aqueous cleavage of the Ga-O bond of Ga(OH)2(H2O)-OZn(OH)(H2O)2 (a cluster model of an oxide of In, Ga, Zn or Sn, such as IGZO or ITO) by acid hydrolysis with H3O⁺, 3 further explicit waters, etchant at 1 mol/L, hydrolysis
functional: LC-ωPBE-D3(BJ)/SMD//B3LYP-D4
remark: this method missed its lab check; the metal has fewer neighbors than in many solids, so may react far more easily than its film; the metal may hold too few waters; ωB97M-V's barriers on metals are below measured ones; forms with a further bridge, which can be much lower, were left out
Gibbs free energy barrier at 25 °C (largest rise from the reactants or any preceding minimum): 64.4 kJ mol⁻¹
log10 k (Eyring, per bond, k in s⁻¹, 25 °C, 1 M etchant): 1.5

hydrolysis of the Ta–O bond in the Ta2O5 cluster model TaO(OH)2-OTaO(OH)2 by H2O in aqueous solution, 3 further explicit waters, in pure water, hydrolysis
functional: PBE0-D3(BJ)/SMD//B3LYP-D4
remark: this method missed its lab check; the metal has fewer neighbors than in many solids, so may react far more easily than its film; the metal may hold too few waters; ωB97M-V's barriers on metals are below measured ones; forms with a further bridge, which can be much lower, were left out
Gibbs free energy barrier at 25 °C (largest rise from the reactants or any preceding minimum): 57.0 kJ mol⁻¹
log10(k_Eyring/s⁻¹) per bond at 25 °C in pure water: 2.8

the aqueous cleavage of the Si-N bond of Si(NH2)3-NHSi(CH3)3 (a cluster model of SiCN) by H3PO4, 3 further explicit waters, etchant at 1 mol/L, associative path
functional: LC-ωPBE-D3(BJ)/SMD//B3LYP-D4
remark: this method missed its lab check; probably overstates the barrier, as another protonated group would leave first; ωB97M-V's Si-N barriers are far below those from measured etch rates
Gibbs free energy barrier at 25 °C (largest rise from the reactants or any preceding minimum): 55.8 kJ mol⁻¹
log10 k (Eyring, per bond, k in s⁻¹, 25 °C, 1 M etchant): 3.0

the aqueous cleavage of the Si-H bond of Si-H on the dimer of a nine-atom cage cut from Si(100) and capped with H (a cluster model of silicon) by HF2⁻, 3 further explicit waters, etchant at 1 mol/L, an alternative to the lowest path found, direct path with no adduct
functional: LC-ωPBE-D3(BJ)/SMD//B3LYP-D4
remark: this method missed its lab check
Gibbs free energy barrier at 25 °C (largest rise from the reactants or any preceding minimum): 130.9 kJ mol⁻¹

the aqueous cleavage of the Si-Si bond of SiHF2-SiH3 (a cluster model of silicon) by OH⁻, 3 further explicit waters, etchant at 1 mol/L, an alternative to the lowest path found, associative path
functional: PBE0-D3(BJ)/SMD//B3LYP-D4
remark: this method missed its lab check; rough, as a constrained structure stands in for a saddle
Gibbs free energy barrier at 25 °C (largest rise from the reactants or any preceding minimum): 50.1 kJ mol⁻¹

aqueous cleavage of the P-O bond of [P(O)(OH)2-OP(O)2(OH)]⁻ by water, 3 further explicit waters, in pure water, an alternative to the lowest path found, dissociative path
functional: ωB97M-V/SMD//B3LYP-D4
remark: this method missed its lab check; rough, as a constrained structure stands in for a saddle
Gibbs free energy barrier at 25 °C (largest rise from the reactants or any preceding minimum): 122.2 kJ mol⁻¹

aqueous-phase scission of the germanium–silicon bond in GeHF2-SiH3 (a molecular model for SiGe) by HF, 3 further explicit waters, etchant at 1 mol/L, direct path with no adduct
functional: r²SCAN-D4/SMD//B3LYP-D4
remark: this method missed its lab check; ωB97M-V's barriers for Ge and SiGe are far above those from measured etch rates
Gibbs free energy barrier at 25 °C (largest rise from the reactants or any preceding minimum): 160.0 kJ mol⁻¹
log10 k (Eyring, per bond, k in s⁻¹, 25 °C, 1 M etchant): -15.2

HF-induced Ge-Ge bond breaking in Ge(GeH3)(OH)2-GeH3 (a germanium cluster model) in water, 3 further explicit waters, etchant at 1 mol/L, associative path
functional: ωB97M-V/SMD//B3LYP-D4
remark: this method missed its lab check; ωB97M-V's barriers for Ge and SiGe are far above those from measured etch rates
Gibbs free energy barrier at 25 °C (largest rise from the reactants or any preceding minimum): 130.4 kJ mol⁻¹
log10 k (Eyring, per bond, k in s⁻¹, 25 °C, 1 M etchant): -10.1
Eyring log(k2/M⁻¹ s⁻¹) per bond at 25 °C and infinite dilution: -10.1

aqueous cleavage of the Ge-O bond of Ge(OH)3-OSiH3 (a cluster model of SiGe's oxide) by H2O2 (keeping its O-O bond), 3 further explicit waters, etchant at 1 mol/L, an alternative to the lowest path found, associative path
functional: LC-ωPBE-D3(BJ)/SMD//B3LYP-D4
remark: this method missed its lab check
Gibbs free energy barrier at 25 °C (largest rise from the reactants or any preceding minimum): 76.8 kJ mol⁻¹

aqueous-phase scission of the silicon–oxygen bond in Si(OSiH3)(OH)2-OSiH3 (a molecular model for SiO2) by NH3, 3 further explicit waters, etchant at 1 mol/L, an alternative to the lowest path found, associative path
functional: ωB97M-V/SMD//B3LYP-D4
remark: this method missed its lab check
Gibbs free energy barrier at 25 °C (largest rise from the reactants or any preceding minimum): 124.6 kJ mol⁻¹

the aqueous cleavage of the Ge-Si bond of GeF3-SiH3 (a cluster model of SiGe) by water, 3 further explicit waters, in pure water, an alternative to the lowest path found, associative path
functional: LC-ωPBE-D3(BJ)/SMD//B3LYP-D4
remark: this method missed its lab check; ωB97M-V's barriers for Ge and SiGe are far above those from measured etch rates
Gibbs free energy barrier at 25 °C (largest rise from the reactants or any preceding minimum): 193.3 kJ mol⁻¹

aqueous-phase Si-Si bond-breaking reaction of HF with SiH2(OH)-Si(SiH3)2GeH3 (a model compound for SiGe), 3 further explicit waters, etchant at 1 mol/L, associative path
functional: ωB97M-V/SMD//B3LYP-D4
remark: this method missed its lab check
Gibbs free energy barrier at 25 °C (largest rise from the reactants or any preceding minimum): 53.6 kJ mol⁻¹
log10 k (Eyring, per bond, k in s⁻¹, 25 °C, 1 M etchant): 3.4
Eyring log(k2/M⁻¹ s⁻¹) per bond at 25 °C and infinite dilution: 3.4

aqueous cleavage of the Si-N bond of Si(NH2)3-NH2 (a cluster model of silicon nitride) by acetic acid, 3 further explicit waters, etchant at 1 mol/L, an alternative to the lowest path found, associative path
functional: r²SCAN-D4/SMD//B3LYP-D4
remark: this method missed its lab check; ωB97M-V's Si-N barriers are far below those from measured etch rates
Gibbs free energy barrier at 25 °C (largest rise from the reactants or any preceding minimum): 23.1 kJ mol⁻¹

Si–Ge bond cleavage in SiHF2-GeH3 (a cluster model of SiGe) by F⁻ in aqueous solution, 3 further explicit waters, etchant at 1 mol/L, associative path
functional: PBE0-D3(BJ)/SMD//B3LYP-D4
remark: this method missed its lab check; ωB97M-V's barriers for Ge and SiGe are far above those from measured etch rates
Gibbs free energy barrier at 25 °C (largest rise from the reactants or any preceding minimum): 48.0 kJ mol⁻¹
log10 k (Eyring, per bond, k in s⁻¹, 25 °C, 1 M etchant): 4.4

Si–C bond scission by water in the low-k SiOCH cluster model Si(CH3)2(OH)–CH3 under aqueous conditions, 3 further explicit waters, in pure water, an alternative to the lowest path found, direct path with no adduct
functional: r²SCAN-D4/SMD//B3LYP-D4
remark: this method missed its lab check
Gibbs free energy barrier at 25 °C (largest rise from the reactants or any preceding minimum): 185.5 kJ mol⁻¹

wet-chemical oxidation by aqueous H2O2 of the Si-Si bond of SiH(OH)-Si on a Si(100)-like edge of a 10-atom Si cage cluster passivated with H, 3 further explicit waters, etchant at 1 mol/L, multistep oxidation
functional: ωB97M-V/SMD//B3LYP-D4
remark: this method missed its lab check
Gibbs free energy barrier at 25 °C (largest rise from the reactants or any preceding minimum): 84.6 kJ mol⁻¹
log10 k (Eyring, per bond, k in s⁻¹, 25 °C, 1 M etchant): -2.0
Eyring log(k2/M⁻¹ s⁻¹) per bond at 25 °C and infinite dilution: -2.0

the aqueous cleavage of the Ti-N bond of Ti(OH)3-NHTi(OH)3 (a cluster model of the oxidised surface of a nitride of Ti) by HF, 3 further explicit waters, etchant at 1 mol/L, a path on which the metal first binds the new group
functional: ωB97M-V/SMD//B3LYP-D4
remark: this method missed its lab check; the metal has fewer neighbors than in many solids, so may react far more easily than its film; the metal may hold too few waters; ωB97M-V's barriers on metals are below measured ones; forms with a further bridge, which can be much lower, were left out
Gibbs free energy barrier at 25 °C (largest rise from the reactants or any preceding minimum): 22.3 kJ mol⁻¹
log10 k (Eyring, per bond, k in s⁻¹, 25 °C, 1 M etchant): 8.9

breaking of the Si–N bond by an aqueous F⁻ ion in a Si(OSiH3)2(OH)-NHSiH3 cluster representing silicon oxynitride, 3 further explicit waters, etchant at 1 mol/L, associative path
functional: PBE0-D3(BJ)/SMD//B3LYP-D4
remark: this method missed its lab check; ωB97M-V's Si-N barriers are far below those from measured etch rates
Gibbs free energy barrier at 25 °C (largest rise from the reactants or any preceding minimum): 64.3 kJ mol⁻¹
log10 k (Eyring, per bond, k in s⁻¹, 25 °C, 1 M etchant): 1.5

OH⁻ attack on a Si(OH)3-NHBH2 cluster representing SiBN with Si–N bond rupture in aqueous medium, 3 further explicit waters, etchant at 1 mol/L, associative path
functional: r²SCAN-D4/SMD//B3LYP-D4
remark: this method missed its lab check; ωB97M-V's Si-N barriers are far below those from measured etch rates
Gibbs free energy barrier at 25 °C (largest rise from the reactants or any preceding minimum): 73.3 kJ mol⁻¹
log10 k (Eyring, per bond, k in s⁻¹, 25 °C, 1 M etchant): -0.1

the aqueous cleavage of the Si-O bond of Si(OSiH3)F2-OSiH3 (a cluster model of SiO2) by water (helped by H2SO4), 3 further explicit waters, etchant at 1 mol/L, its parts already together, associative path
functional: LC-ωPBE-D3(BJ)/SMD//B3LYP-D4
remark: this method missed its lab check
Gibbs free energy barrier at 25 °C (largest rise from the reactants or any preceding minimum): 63.0 kJ mol⁻¹
log10(k_Eyring/s⁻¹) per bond at 25 °C with 1 mol/L pre-associated etchant: 1.8

aqueous oxidation of the Si-H bond of SiH(SiH3)2-H (a cluster model of silicon) by H2O2 with F⁻, 3 further explicit waters, etchant at 1 mol/L, its parts already together, an alternative to the lowest path found, multistep oxidation
functional: ωB97M-V/SMD//B3LYP-D4
remark: this method missed its lab check
Gibbs free energy barrier at 25 °C (largest rise from the reactants or any preceding minimum): 132.0 kJ mol⁻¹

SiF3-OSiH3 + 2 HF reaction (aqueous, Si-O cleavage, SiO2 cluster model), 3 further explicit waters, etchant at 1 mol/L, its parts already together, an alternative to the lowest path found, associative path
functional: LC-ωPBE-D3(BJ)/SMD//B3LYP-D4
remark: this method missed its lab check
Gibbs free energy barrier at 25 °C (largest rise from the reactants or any preceding minimum): 39.8 kJ mol⁻¹

aqueous cleavage of the Zn-O bond of Zn(OH)(H2O)2-OSn(OH)3 (a cluster model of an oxide of In, Ga, Zn or Sn, such as IGZO or ITO) by water, 3 further explicit waters, in pure water, hydrolysis
functional: PBE0-D3(BJ)/SMD//B3LYP-D4
remark: this method missed its lab check; the metal has fewer neighbors than in many solids, so may react far more easily than its film; the metal may hold too few waters; ωB97M-V's barriers on metals are below measured ones; forms with a further bridge, which can be much lower, were left out
Gibbs free energy barrier at 25 °C (largest rise from the reactants or any preceding minimum): 29.5 kJ mol⁻¹
log10(k_Eyring/s⁻¹) per bond at 25 °C in pure water: 7.6

aqueous oxidation of the Ge-Ge bond of GeH3-GeH3 (a cluster model of germanium) by HO2⁻, 3 further explicit waters, etchant at 1 mol/L, one-step oxidation
functional: ωB97M-V/SMD//B3LYP-D4
remark: this method missed its lab check; probably too high, as this functional overestimates saddles with a long O-O bond; ωB97M-V's barriers for Ge and SiGe are far above those from measured etch rates
Gibbs free energy barrier at 25 °C (largest rise from the reactants or any preceding minimum): 122.6 kJ mol⁻¹
log10 k (Eyring, per bond, k in s⁻¹, 25 °C, 1 M etchant): -8.7
Eyring log(k2/M⁻¹ s⁻¹) per bond at 25 °C and infinite dilution: -8.7